{"compound": "half-Heusler TiNiGe", "space_group": "F-43m", "method": "TASK", "directionally averaged hole effective mass (harmonic mean) [m₀]": 0.731}